crystal	space group	case	functional	remark	result	experiment
NbRh$_{2}$Al	No. 123	-	TM	doubtful: it includes the strain energy of another functional's geometry	formation energy per atom -0.78 eV atom⁻¹	-
La$_{6}$AgIn$_{5}$	-	thin film exposing the (010) face, approx. thickness: 8 Å, orientation: {110} (parent cubic basis)	PBEsol	-	a-axis lattice constant 5.441 Å; b 7.862 Å; ⟨d$_{NN}$⟩ 3.293 Å; z$_{max}$ − z$_{min}$ of the atomic positions 5.623 Å	-
MgVO$_{3}$	No. 63	substitutional Nb impurity at the vanadium site, 1 out of 8	HISS	doubtful	calculated widest gap in the density of states around E$_{F}$ 2.663 eV	-
SrSn$_{4}$(110) slab	No. 63	4.6 Å thick film	PBEsol	-	workfunction 3.28 eV	-
WPt$_{9}$In$_{2}$	No. 123	substitutional Co impurity at the Pt site (site 3 of 4), 1 out of 18	PBEsol	-	average DOS within approximately ±0.4 eV of the Fermi level 0.610 states/eV per atom; spin polarisation near the Fermi level -17.42 %; maximum spin magnetic moment on a single atom 1.434 Bohr magnetons	-
Ru$_{2}$B$_{3}$	No. 194	substitutional Ge impurity at the Ru site, 1 out of 16	r2SCAN	-	a-axis lattice constant 2.916 Å; unit-cell edge length c 12.79 Å; average distance from the impurity site to the 7 nearest atoms 2.247 Å; relative change in volume per atom 0.673 %	-
K$_{2}$HOCl	No. 11	-	HSE06	-	volume 21.6 Å³ per atom	-
SrZn$_{2}$	-	thin film exposing the (10-11) face, approx. thickness 14 Å, Eu instead of the outermost Sr	HSE06	-	calculated E$_{g}$ 0.00 eV	-
Cs4BeP2	R-3m	-	r2SCAN+SOC	doubtful: it includes the strain energy of another functional's geometry	formation energy per atom -0.51 eV atom⁻¹	-
PbSO$_{3}$ (lead(II) sulfite)	No. 11	-	revTPSS	doubtful: it includes the strain energy of another functional's geometry	formation energy per atom -1.27 eV atom⁻¹	PbSO3 (phase not stated): formation enthalpy = -669.9 kJ/mol (298 K)
L21 HfPd$_{2}$Al(110) slab	-	9.0 Å thick film	PBEsol	-	average DOS within approximately ±0.2 eV of the Fermi level 0.559 states/eV per atom	-
Ta$_{5}$W$_{4}$Cu	No. 123	-	PET-OMAD-S (machine-learned potential)	-	volume 16.2 Å³ per atom	-
rutile-type ruthenium(IV) oxide	-	substitutional Cd impurity at the Ru site, Cd doping level: 25%	r2SCAN+rVV10+SOC	doubtful: the average over energy may be far from the value at the Fermi level itself, and can even change the other way	average DOS within approximately ±0.4 eV of the Fermi level 0.575 states/eV per atom	-
GeS$_{2}$ (germanium(IV) sulfide)	No. 122	substitutional C impurity at the Ge site, 1 out of 10	HSE06	-	calculated widest gap in the density of states around E$_{F}$ 3.630 eV; calculated HOMO-LUMO gap 3.630 eV	undoped GeS2 (amorphous): optical gap = 3.2 eV (298 K, approximate)
HfRu$_{2}$Ge	No. 225	substitutional Al impurity at the Ge site, 1 out of 8	PBEsol	-	substitutional energy -0.58 eV	-
ZrTa$_{3}$Al$_{2}$C$_{2}$(11-20) slab	No. 156	4.7 Å thick film	HISS	doubtful: it includes the strain energy of another functional's geometry	surface energy 2.83 J m⁻²	-
BaRh$_{2}$SnAs	No. 107	substitutional Zn impurity at the As site, 1 out of 5	optB88-vdW	doubtful: it includes the strain energy of another functional's geometry	substitutional energy 0.81 eV	-
Rh$_{2}$PtAl	No. 119	substitutional Ge impurity at the Al site, 1 out of 8	r2SCAN	-	substitutional energy 1.43 eV	-
Y$_{3}$NpSb$_{4}$	No. 221	-	r2SCAN	-	formation energy per atom -1.27 eV atom⁻¹	-
Sn$_{2}$OF$_{5}$	No. 12	substitutional Se impurity at the O site, 1 out of 4	HSE06	-	calculated widest gap in the density of states around E$_{F}$ 3.525 eV; calculated HOMO-LUMO gap 3.525 eV	-
Cs$_{4}$Li$_{3}$AgTi$_{2}$Te$_{8}$	No. 5	-	r2SCAN	doubtful: it includes the strain energy of another functional's geometry	formation energy referenced to the C222 phases of Cs$_{2}$Li$_{2}$TiTe$_{4}$ and Cs$_{2}$Ag$_{2}$TiTe$_{4}$ 0.477 meV per atom	-
ordered Sn$_{0.5}$Ge$_{0.5}$Se	No. 14	neutral antisite Ge on the Se sublattice (next to 2 Ge and 1 Sn), 32-site supercell	B3LYP	doubtful	calculated widest gap in the density of states around E$_{F}$ 0.840 eV	-
Pb$_{4}$Cd$_{2}$Se$_{5}$Te(10-10) slab	No. 164	3.7 Å thick film	PBEsol	-	ionization potential (IP) 4.94 eV	-
DyAg2In(110) surface	Fm-3m	4.9 Å film	PBEsol	doubtful	average DOS within approximately ±0.2 eV of the Fermi level 2.172 states/eV per atom	-